PET-OMat-S (machine-learned potential) gives a neutral Au-on-Ga antisite (Au_Ga) (4-fold site) in Ca2MgAu4Ga3 (space group P-4m2, tetragonal) (vs. pure elements, 30 atoms/cell) an E_form of -0.10 eV.
HSE12s predicts that CoAu5 (space group P4/mmm, tetragonal) has a DOS within ~0.2 eV of E_F of 0.241 states/eV per atom, a DOS spin polarization near E_F of -14.25 % and a maximum atom-resolved spin moment of 2.553 μB.
AM05 gives Mg substituting for Ti (Mg_Ti) in ramsdellite TiO2 (space group Pnma, orthorhombic) (substituted fraction x = 1/8) a calculated E_gap (HOMO-LUMO) of 0.568 eV.
MACE-MPA-0 (machine-learned potential) predicts that Hf substituting for Ti (Hf_Ti) in TiRhZn (space group P-3m1, trigonal) (substituted fraction x = 1/12) has a substitution energy of -0.05 eV.
HSE06 gives the (1 1 0) face of Pd8ZnIn2 (space group C2/m, monoclinic) (slab thickness = 3.9 Å) a calculated electronic band gap of 0.00 eV.
HSEsol gives a neutral Pd-on-Rh antisite (Pd_Rh) in LaRhPd2Al4 (space group R-3m, rhombohedral) (supercell of 32 atoms) a DOS within ~0.4 eV of E_F of 0.390 states/eV per atom.
r2SCAN+D3(BJ) predicts that N substituting for C (N_C) (site 4 of 7) in Hf4Zr3C7 (space group Cm, monoclinic) (substituted fraction x = 1/21) (remark: doubtful: it includes the strain energy of another functional's geometry) has a substitution energy of -2.34 eV.
optB86b-vdW predicts that BaCu4P2 (space group C2/m) has a calculated electronic band gap of 0.00 eV.